DFT results

the reactant complex of the gas-phase insertion PtCl2(CO)2 + SiHCl → Pt(SiHCl2)Cl(CO)2, singlet by ωB97X-D3(BJ) => d(Pt–Cl) for the bond broken by the reaction 2.33 angstrom, Mayer bond order (MBO) of the Pt–Cl bond cleaved during the reaction 0.60, d(Pt–Si) for the bond formed by the reaction 3.27 angstrom, Pt-Si Mayer bond order (bond formed by the reaction) 0.08, d(Si–Cl) for the bond formed by the reaction 2.43 angstrom, Si-Cl Mayer bond order (bond formed by the reaction) 0.53